DFT results

Mg2GeS4 (space group Pnma), gap: G0W0 / the Bethe-Salpeter equation (on r²SCAN's bands, from G0W0's gap) / theoretical excitation energy of the lowest bright exciton (using the G0W0 quasiparticle gap) 4.23 eV
ordered Cs0.5K0.5I (space group P4/mmm), gap: G0W0 / the Bethe-Salpeter equation (on r²SCAN's bands, from G0W0's gap) / theoretical excitation energy of the lowest bright exciton (using the G0W0 quasiparticle gap) 5.52 eV
BaTe3O8 (space group P4_2/m), gap: G0W0 / the Bethe-Salpeter equation (on r²SCAN's bands, from G0W0's gap) / theoretical excitation energy of the lowest bright exciton (using the G0W0 quasiparticle gap) 4.23 eV
SiO(SeO3) (space group P2_1/c) / the Bethe-Salpeter equation (on r²SCAN's bands, from G0W0's gap) / theoretical excitation energy of the lowest bright exciton (using the G0W0 quasiparticle gap) 4.89 eV
GaAlH4S2BrCl5 (space group P1), gap: G0W0 / the Bethe-Salpeter equation (on r²SCAN's bands, from G0W0's gap) / theoretical excitation energy of the lowest bright exciton (using the G0W0 quasiparticle gap) 5.47 eV
SrZnO2 (space group Pnma) / the Bethe-Salpeter equation (on r²SCAN's bands, from G0W0's gap) / theoretical excitation energy of the lowest bright exciton (using the G0W0 quasiparticle gap) 4.14 eV
Na4SnP6O18 (space group P1), gap: G0W0 / the Bethe-Salpeter equation (on r²SCAN's bands, from G0W0's gap) / theoretical excitation energy of the lowest bright exciton (using the G0W0 quasiparticle gap) 6.01 eV
(C2H6)(CH4)(HCl)2(PBrF2) (space group P1), gap: G0W0 / the Bethe-Salpeter equation (on r²SCAN's bands, from G0W0's gap) / theoretical excitation energy of the lowest bright exciton (using the G0W0 quasiparticle gap) 5.78 eV
MoO3 (molybdenum trioxide) (space group P-62m), gap: G0W0 / the Bethe-Salpeter equation (on r²SCAN's bands, from G0W0's gap) / theoretical excitation energy of the lowest bright exciton (using the G0W0 quasiparticle gap) 3.50 eV
AsPO4 (space group R3), gap: G0W0 / the Bethe-Salpeter equation (on r²SCAN's bands, from G0W0's gap) / theoretical excitation energy of the lowest bright exciton (using the G0W0 quasiparticle gap) 6.04 eV
NaDy2TaO6 (space group R3), gap: G0W0 / the Bethe-Salpeter equation (on r²SCAN's bands, from G0W0's gap) (remark: 4f levels left out) / theoretical excitation energy of the lowest bright exciton (using the G0W0 quasiparticle gap) 5.47 eV
K2ZnMo2O8 (space group P-4), gap: G0W0 / the Bethe-Salpeter equation (on r²SCAN's bands, from G0W0's gap) / theoretical excitation energy of the lowest bright exciton (using the G0W0 quasiparticle gap) 4.84 eV